{"compound": "Ba2Ag3In4Sn", "space_group": "P-4m2", "method": "r2SCAN", "lightness (L*)": 79, "CIELAB a*": 1, "yellowness (b*)": 2, "C*ab": 2}
{"compound": "FeCo", "space_group": "Cmmm", "method": "r2SCAN", "lightness (L*)": 77, "CIELAB a*": 0.00, "yellowness (b*)": 1, "C*ab": 1}
{"compound": "In2Zn3Pt2", "space_group": "#194", "method": "r2SCAN", "lightness (L*)": 84, "CIELAB a*": 1, "yellowness (b*)": 25, "C*ab": 25}
{"compound": "GaPt3Pd4", "space_group": "#12", "method": "r2SCAN", "lightness (L*)": 84, "CIELAB a*": 1, "yellowness (b*)": 3, "C*ab": 3}